We ran MACE-MPA-0+D3(BJ) (machine-learned potential) on TeAs2 (P-3m1, no. 164) (+1.5% [1-100] uniaxial strain) and found that its strain-induced change in total energy is 0.847 meV per atom and its stress along the uniaxial loading direction (positive for tension) is 0.747 GPa.
We ran PET-OMat-S (machine-learned potential) on FeCo2Ga4 (I4/mmm) (-2.4% biaxial strain in the (001) plane) and found that its strain-induced change in total energy is 8.687 meV per atom and its average in-plane stress (σ_xx + σ_yy)/2 (tensile > 0) is -4.188 GPa.
We ran Stillinger-Weber (force field) on ZnTe (P42/mnm) (+1.5% shear strain between [110] and [001]) and found that its strain-induced change in total energy is 0.448 meV per atom and its σ_shear is 0.307 GPa.
When InVO4 (Cmcm) (+3% biaxial strain in the (001) plane, other dimensions held) is calculated with PET-MAD-S 1.6 (machine-learned potential), the strain-induced change in total energy is 16.60 meV per atom and the average in-plane stress (σ_xx + σ_yy)/2 (tensile > 0) is 6.233 GPa.
When a two-dimensional structure of ReMo2WS8 (-1% uniaxial strain along the shortest lattice vector) is calculated with PET-MAD-S 1.6 (machine-learned potential), the strain-induced change in total energy is 0.990 meV per atom and the uniaxial stress as force per unit width (positive for tension) is -1.121 N/m.
When Hf2CN4 (P-3m1, no. 164) (+2% (0001) biaxial strain) is calculated with PBEsol, the strain-induced change in total energy is 9.061 meV per atom and the average in-plane stress (σ_xx + σ_yy)/2 (tensile > 0) is 5.994 GPa.
We ran optB88-vdW on L12 Pd3Ti (+2.4% (111) biaxial strain, out-of-plane dimension fixed) and found that its strain-induced change in total energy is 22.23 meV per atom and its average in-plane stress (σ_xx + σ_yy)/2 (tensile > 0) is 8.918 GPa.
We ran WC on zinc-blende beryllium sulfide (F-43m, no. 216) (-1.5% (111) biaxial strain) and found that its strain-induced change in total energy is 5.142 meV per atom, its average in-plane stress (σ_xx + σ_yy)/2 (tensile > 0) is -3.675 GPa and its direction-averaged hole mass m_h (harmonic mean) is 0.455 m_e.
When PtCo3 (I4/mmm, no. 139) (-3% [001] uniaxial strain) is calculated with PBEsol, the strain-induced change in total energy is 6.345 meV per atom and the stress along the uniaxial loading direction (positive for tension) is -5.735 GPa.
We ran PET-OMat-S (machine-learned potential) on GaAuCu2Se4 (I-42m, no. 121) (+2% (100) biaxial strain) and found that its strain-induced change in total energy is 2.233 meV per atom and its average in-plane stress (σ_xx + σ_yy)/2 (tensile > 0) is 0.769 GPa.
We ran SevenNet-0 (machine-learned potential) on cubic perovskite LAO (+2% (001) biaxial strain, out-of-plane dimension fixed) and found that its strain-induced change in total energy is 11.44 meV per atom and its average in-plane stress (σ_xx + σ_yy)/2 (tensile > 0) is 7.917 GPa.
We ran r2SCAN on Cu2BaSiSe4 (I222, no. 23) (+1.6% [100] uniaxial strain) and found that its strain-induced change in total energy is 1.342 meV per atom and its stress along the uniaxial loading direction (positive for tension) is 1.029 GPa.
When MgGa2SnN4 (Pmm2) (-2.4% uniaxial strain along [010]) is calculated with PBEsol, the strain-induced change in total energy is 4.889 meV per atom and the stress along the uniaxial loading direction (positive for tension) is -5.155 GPa.
When hexagonal close-packed ruthenium (+0.75% [11-20] uniaxial strain) is calculated with GFN1-xTB (tight binding), the strain-induced change in total energy is 1.004 meV per atom and the stress along the uniaxial loading direction (positive for tension) is 2.624 GPa.
We ran SevenNet-0+D3(BJ) (machine-learned potential) on InGaN2 (R3m) (+2.4% shear strain between [11-20] and [1-100]) and found that its strain-induced change in total energy is 1.722 meV per atom and its σ_shear is 1.690 GPa.
We ran PBEsol on ZnBa2F6 (I4/mmm, no. 139) (-3% (110) biaxial strain) and found that its strain-induced change in total energy is 8.133 meV per atom and its average in-plane stress (σ_xx + σ_yy)/2 (tensile > 0) is -2.669 GPa.
We ran r2SCAN on In6S7 (P21/m) (+1.5% biaxial strain in the (001) plane) and found that its strain-induced change in total energy is 2.565 meV per atom and its average in-plane stress (σ_xx + σ_yy)/2 (tensile > 0) is 1.208 GPa.
When C4H10 (P2_1/c, no. 14) (-3.6% (001) biaxial strain) is calculated with r²SCAN+D3(BJ), the strain-induced change in total energy is 1.447 meV per atom and the average in-plane stress (σ_xx + σ_yy)/2 (tensile > 0) is -0.964 GPa.
When RuTiSi (Pnma, no. 62) (+2% [010] uniaxial strain) is calculated with r²SCAN+D3(BJ), the strain-induced change in total energy is 3.512 meV per atom and the stress along the uniaxial loading direction (positive for tension) is 3.600 GPa.
When W3V (Immm, no. 71) (-0.8% (010) biaxial strain) is calculated with SevenNet-l3i5 (machine-learned potential), the strain-induced change in total energy is 2.023 meV per atom and the average in-plane stress (σ_xx + σ_yy)/2 (tensile > 0) is -2.648 GPa.
When Ti2NbAl9 (C2/m) (+3% biaxial strain in the (001) plane) is calculated with PET-MAD-S 1.6 (machine-learned potential), the strain-induced change in total energy is 18.50 meV per atom and the average in-plane stress (σ_xx + σ_yy)/2 (tensile > 0) is 6.045 GPa.
When ordered CdS0.5Se0.25Te0.25 (P3m1, no. 156) (-1% [0001] uniaxial strain) is calculated with Stillinger-Weber (force field), the strain-induced change in total energy is 0.749 meV per atom and the stress along the uniaxial loading direction (positive for tension) is -0.873 GPa.
When Ca2PtRhSi2 (P21/m) (+1.5% biaxial strain in the (001) plane) is calculated with PET-OMat-S (machine-learned potential), the strain-induced change in total energy is 3.246 meV per atom and the average in-plane stress (σ_xx + σ_yy)/2 (tensile > 0) is 1.654 GPa.
We ran SevenNet-l3i5 (machine-learned potential) on Hf2Ge (I4/mcm, no. 140) (+1.6% (110) biaxial strain) and found that its strain-induced change in total energy is 7.275 meV per atom and its average in-plane stress (σ_xx + σ_yy)/2 (tensile > 0) is 3.612 GPa.